vacuum-separated HfO2 (001) slab containing 3 cation planes and constructed from the non-centrosymmetric orthorhombic structure (space group Pca2_1), polar axis along c, 2 H2O adsorbed on each surface and 1 H⁺ transferred from the positive to the negative surface per 26 Å² cell by r2SCAN+rVV10 (remark: not checked against measurements; sensitive to the arrangement of H) => electron potential energy in vacuum outside the positive polar surface minus that outside the negative one 0.48 eV, ionisation energy change ΔIE from the bare film (bulk band-edge reference, two-face average) -1.78 eV
vacuum-separated ZrO2 (111) slab containing 5 cation planes and constructed from the non-centrosymmetric orthorhombic structure (space group Pca2_1), polarization along c, HCl adsorbed on both sides, 1 per side per 46 Å² surface cell by r2SCAN+rVV10 (remark: not checked against measurements; it may have no barrier to the lower form; sensitive to the arrangement of H; only metastable) => electron potential energy in vacuum outside the positive polar surface minus that outside the negative one -2.51 eV, ionisation energy change ΔIE from the bare film (bulk band-edge reference, two-face average) 0.25 eV